formula	symmetry	case	functional	electric field gradient V_zz at the In site [10²¹ V/m²]	η_Q(In)	nuclear quadrupole coupling constant of indium-115 [MHz]	highest ν_NQR of ¹¹⁵In [MHz]
In₃O₂₀Rb₂Re₅	C2/c	element: In	r2SCAN meta-GGA	-3.30	0.60	61.6	10